Calculated properties

PBEsol gives Al1 Ga1 N2 in R3m a calculated smallest direct gap of 2.665 eV.
revPBE gives the wurtzite GaP (10-10) surface (10.1 Å slab) a surface energy of 0.55 J/m². In the lab, GaP (F-43m) shows a surface energy of 1.5 J/m² (single crystal, (110) face, indentation bend fracture).
PBE+D3(BJ) gives an atomically thin sheet of Hf2 S5 Se1 Zr1 in Cm (thickness of 2 layers) a cleavage energy of 0.42 J/m².
AM05 gives a (110)-oriented film of Au2 In1 Sc1 (≈7 Å thick, Au → Ag substitution at the outermost Au sites) a work function of 3.94 eV.
HSE06@PBE gives an atomically thin sheet of Ga1 In3 Se4 in Cm (thickness of 2 layers) a calculated band gap of 1.69 eV.
PBEsol predicts that As1 Ga3 P2 in Cmc2_1 has a lattice constant a of 3.885 Å, a lattice constant b of 20.17 Å, a lattice constant c of 6.397 Å, a density of 4.585 g/cm³, a mean distance to the nearest neighbour of 2.366 Å and a shortest distance between two atoms of 2.352 Å.
PBE predicts that Fe2 Pd1 Pt1 in Pmmm (remark: doubtful: it includes the strain energy of another functional's geometry) has an energy of formation of -0.17 eV per atom.
PBEsol gives the Al4 Cu1 Ru1 (11-20) surface in R-3m (6.2 Å slab) a work function of 4.41 eV.
r2SCAN predicts that substitutional iron on the nickel site in B2 C1 Lu1 Ni2 in I4/mmm (dopant: Fe, 25%) has a density of states within about 0.4 eV of the Fermi level of 0.241 states/eV per atom.
PBEsol gives substitutional bismuth on the tungsten site in Nb1 O4 W1 in P-6m2 ((0001)-oriented, in-plane biaxial strain of +1.5%, 1 of 4 sites doped) (remark: doubtful) a density of states within about 0.4 eV of the Fermi level of 0.453 states/eV per atom.
PBEsol+D3(BJ) gives C1 Ge2 Si2 Sn1 in Cm a density of states within about 0.2 eV of the Fermi level of 0.172 states/eV per atom.
PBEsol predicts that Br2 Cl1 Cs2 I3 Pb2 in Fmmm has a volume of 43.6 Å³ per atom.
PBE predicts that substitutional manganese on the lithium site in Ag4 Li1 Mg3 in Im-3m (1/4 substitution) (remark: doubtful) has a substitution energy of 1.11 eV.
LDA predicts that an atomically thin sheet of Pt1 S1 Se3 Sn1 in Pm (thickness of 2 layers) (remark: doubtful) has an ionization potential of 5.43 eV.
PET-OMAD-S (machine-learned potential) gives the B20 RhGe (001) surface in P2_13 (12.1 Å slab) a surface energy of 1.27 J/m².
PBEsol gives the La1 P2 Ru2 (101) surface in I4/mmm (7.5 Å slab) a work function of 4.69 eV.
PET-OMat-S (machine-learned potential) gives Mo1 Si6 W2 in C222 a bulk modulus of 208 GPa.
PBEsol predicts that the (11-20) surface of TaNbC2 in P-6m2 (7.4 Å film) has a work function of 4.18 eV.
PBE+D3(BJ) gives the Cd1 Hg1 Te2 (11-20) surface in P3m1 (4.6 Å slab) (remark: doubtful: it includes the strain energy of another functional's geometry) a surface energy of 0.36 J/m².
SevenNet-0 (machine-learned potential) predicts that a sheet of 2H-WS2 in P63/mmc (1 layer) (remark: doubtful: it includes the strain energy of another functional's geometry) has an energy of formation of -0.89 eV per atom.
WC predicts that S substituting for Te (6-fold site) in a sheet of Bi2Te3 (1 in 21) has an ionization potential of 5.48 eV.
PBE+D3(BJ) gives neutral oxygen at an interstitial site in S2 Ti1 in P-3m1 (27 atoms per supercell) a largest shift of a host atom of 0.781 Å.
LDA gives C1 Ge1 Sn2 in R3m (remark: doubtful) a mean Fermi velocity of 4.585 10⁵ m/s.
GFN1-xTB (tight binding) gives an atomically thin sheet of Nb3 S2 Se6 Sn1 a calculated band gap of 0.00 eV.